With HSE06, we obtain for the (11-20) surface of Hf2ZrC2N [P3m1] (8.1 Å film) (remark: doubtful: it includes the strain energy of another functional's geometry) a surface energy σ of 3.57 J m⁻².

With HSE06, we obtain for ScTlGeBr6(11-20) surface [P312] (10.5 Å thin film) a surface energy σ of 0.12 J m⁻².

Calculations on cobalt(II) oxide(11-20) surface [P6_3mc] (8.6 Å thin film) with BEEF-vdW (remark: not the ground state; doubtful: it includes the strain energy of another functional's geometry) yield a surface energy σ of 0.41 J m⁻².

With r2SCAN, we obtain for Hg2NbF6(10-10) surface [P-31m] (13.0 Å thin film) a surface energy σ of 0.21 J m⁻².

With SOGGA, we obtain for YCuS2(100) surface [Pnma] (6.6 Å thin film) (remark: doubtful: it includes the strain energy of another functional's geometry) a surface energy σ of 0.56 J m⁻².

Calculations on Nb2Sn(001) surface [I4/mmm] (18.1 Å thin film) with PBEsol yield a surface energy σ of 3.35 J m⁻².

Calculations on RuSeTe(100) surface [P2_1/c] (12.3 Å thin film) with optB86b-vdW (remark: doubtful: it includes the strain energy of another functional's geometry) yield a surface energy σ of 1.05 J m⁻².

Calculations on HfNiGe(010) surface [Pnma] (5.7 Å thin film) with LDA (remark: doubtful: it includes the strain energy of another functional's geometry) yield a surface energy σ of 2.55 J m⁻².

With MACE-MPA-0 (machine-learned potential), we obtain for GdAg2(110) surface [I4/mmm] (13.0 Å thin film) a surface energy σ of 0.79 J m⁻².

Calculations on RhAsTe(010) surface [P2_1/c] (6.2 Å thin film) with r2SCAN yield a surface energy σ of 1.00 J m⁻².

Calculations on CrMnAl2(110) surface [P4mm] (4.1 Å thin film) with PET-OMat-S (machine-learned potential) yield a surface energy σ of 1.71 J m⁻².

Calculations on the (001) surface of Ag5In2Sn2 [P-1] (11.2 Å film) with PBEsol yield a surface energy σ of 0.76 J m⁻².

Calculations on SrNbNO2(100) surface [I4cm] (11.1 Å thin film) with SevenNet-0 (machine-learned potential) yield a surface energy σ of 0.87 J m⁻².

Calculations on the (110) surface of Tl2Pb2Se3 [C2/m] (8.2 Å film) with r2SCAN yield a surface energy σ of 0.26 J m⁻².

Calculations on the (110) surface of Sc4RuAg3 [P4/mmm] (6.9 Å film) with PBEsol yield a surface energy σ of 1.43 J m⁻².

With HSE06, we obtain for PtPdTe2Se2(010) surface [P2_1/c] (6.5 Å thin film) (remark: doubtful: it includes the strain energy of another functional's geometry) a surface energy σ of 0.07 J m⁻².